cubic YbB12 (space group Fm-3m); PBEsol; lowest zone-center optical phonon frequency (negative if imaginary): 65.69 1/cm
tetragonal LaMo2SiGeC (space group P4mm); PET-OMat-S (machine-learned potential); lowest zone-center optical phonon frequency (negative if imaginary): 117.2 1/cm
tetragonal SnSi7 (space group I-42m); LDA; lowest zone-center optical phonon frequency (negative if imaginary): 109.5 1/cm
rhombohedral Ti7Mo6 (space group R-3m); SevenNet-l3i5 (machine-learned potential); lowest zone-center optical phonon frequency (negative if imaginary): 69.88 1/cm